* amorphous oxide with a metal composition of In:Ga:Zn = 1:4:1, Ga atom (bonded to 5 O; 3.79 Å from the defect) at interstitial H (charge +1; as a hydroxyl; nearest metals Ga at 2.5 Å, Ga at 2.6 Å, Ga at 2.6 Å, Ga at 3.1 Å and Ga at 3.2 Å): LAK on r2SCAN geometries (remark: such values missed their lab check; a learned potential made the glass) quadrupole coupling C_Q of ⁷¹Ga 11.0 MHz